DFT results

| Crystal | Space group | Case | Functional | Remark | Result |
|---|---|---|---|---|---|
| orthorhombic RaAg2SnS4 (010) surface | I222 | film thickness 10.8 Å | SCAN+rVV10 | doubtful: it includes the strain energy of another functional's geometry | surface energy 0.40 J/m² |
| tetragonal Sc3Pd12Sb | P4/mmm | neutral palladium vacancy (site 2 of 5), 32-atom simulation cell | GGA-PBEsol | - | density of states within about 0.4 eV of the Fermi level 0.504 states/eV per atom |